Simulation summary

crystal  space group  theory  net magnetic moment [μB/atom]
cubic Ca3 Lu2 O12 Si3  Ia-3d, #230  r2SCAN meta-GGA  0.00
tetragonal Ag3 P1 S4  I-42m, #121  r2SCAN meta-GGA  0.00
hexagonal N4 Nb3 V1  P-6m2, #187  r2SCAN meta-GGA  0.00
CsPdTe  Pnma  r2SCAN meta-GGA  0.00